First-principles data

- TiPd2Zn3 (No. 99), neutral titanium monovacancy (V_Ti), 24-site supercell: GGA-PBEsol density of states within about 0.4 eV of the Fermi level 0.575 states/eV per atom, net spin moment of the cell 0.000 μB, largest spin moment on one atom 0.000 μB
- Ti4NiZn (P4/mmm), (101) surface, 11.4 Å film: GGA-PBEsol density of states within about 0.2 eV of the Fermi level 0.977 states/eV per atom
- ZrNb2CN2 (No. 164): GGA-PBEsol volume 11.1 Å³/atom
- LaIrGe (No. 194): PET-OMAD-S (machine-learned potential) elastic constant C11 150.8 GPa, elastic constant C12 166.1 GPa, elastic constant C13 82.32 GPa, elastic constant C33 86.77 GPa, elastic constant C44 15.73 GPa
- 2H-NbSe2, phosphorus substitutional on selenium (P_Se), sublattice concentration 1/16: r2SCAN+D3(BJ) (remark: doubtful: the cells may differ in a second way, such as a distortion that only some of them made, so their differences needn't come from the stated change) density of states within about 0.4 eV of the Fermi level 0.536 states/eV per atom
- Ba2CdSb2 (100) surface (No. 36), 4.9 Å thick: r²SCAN surface energy 0.55 J/m2
- V2Sn3S10 (C2/m), sheet, 2 layers: r2SCAN+D3(BJ) mean distance to the nearest neighbour 2.446 Å, height between the outermost atoms 8.928 Å, mean spacing of the layers 5.814 Å
- Sn2S2TeSe (No. 26): LDA energy of formation -0.34 eV/atom
- Co4B3 (No. 15), neutral antisite cobalt on the boron sublattice (Co_B) (9-fold site), 42-site supercell: GGA-PBEsol density of states within about 0.4 eV of the Fermi level 1.006 states/eV per atom, spin polarisation near the Fermi level -23.63 %, net spin moment of the cell 9.33 μB, largest spin moment on one atom 0.987 μB
- HgHI (P1), sheet, 1 layer: HSE06+D3 electron affinity 4.15 eV
- MoCoGe (001) surface (No. 62), 10.4 Å thick: HSE work function 4.44 eV
- rock-salt ScN (Fm-3m), neutral N interstitial, 32-atom cell, Sc-rich: GGA-PBEsol defect formation energy 8.04 eV
- Y6ScGaN8 (No. 166), sulfur substitutional on nitrogen (S_N) (site 2 of 4), sublattice concentration 1/24: r²SCAN (remark: doubtful) substitution energy 0.20 eV
- chalcopyrite CuBSe2 (No. 122): GGA-PBEsol theoretical widest gap near the Fermi level 1.347 eV, theoretical gap between filled and empty levels 1.347 eV
- Pt4Cu (No. 12), cadmium substitutional on copper (Cd_Cu), sublattice concentration 1/6: r²SCAN lattice constant a 8.715 Å, lattice constant b 3.908 Å, lattice constant c 6.161 Å, mean distance from the doped site to its 12 nearest neighbours 2.801 Å, change in volume per atom 1.544 %
- Sc3AsTe3 (P21/m), neutral Sc vacancy (next to 1 As and 5 Te), 28-atom cell: GGA-PBEsol density of states within about 0.4 eV of the Fermi level 0.368 states/eV per atom
- Cs2TlMnCl6, (110)-oriented film, slab thickness of about 8 Å, surface indexed in the ordered cell: HSEsol net moment 0.40 μB/atom
- M'-type GdTaO4, tungsten substitutional on gadolinium (W_Gd), sublattice concentration 1/4: HSE theoretical widest gap near the Fermi level 3.392 eV, theoretical gap between filled and empty levels 1.984 eV, net spin moment of the cell 24 μB, largest spin moment on one atom 6.925 μB
- Ti6NO (P-31c): r²SCAN lattice constant a 5.152 Å, lattice constant c 9.465 Å, density 4.842 g/cm³, mean distance to the nearest neighbour 2.091 Å, shortest distance between two atoms 2.089 Å
- SrCuMnTe3 (001) surface (No. 11), 9.0 Å thick: r²SCAN mean distance to the nearest neighbour 2.811 Å, distance between the film's outermost nuclei 7.008 Å, shortest distance between two atoms 2.621 Å
- MgIn2Se4 (No. 111), neutral indium monovacancy (V_In), 28-site supercell: r²SCAN mean outward shift of the defect site's first shell of neighbours -0.657 Å, largest shift of a host atom 0.919 Å
- InTe (No. 225), scandium substitutional on indium (Sc_In), sublattice concentration 1/16: HSE density of states within about 0.4 eV of the Fermi level 0.372 states/eV per atom
- Ta5W6Mo (No. 71): LDA (remark: doubtful: it includes the strain energy of another functional's geometry) energy of formation -0.10 eV/atom
- BaSrF2 (R-3m), (11-20) surface, 8.8 Å film: GGA-PBEsol work function 2.22 eV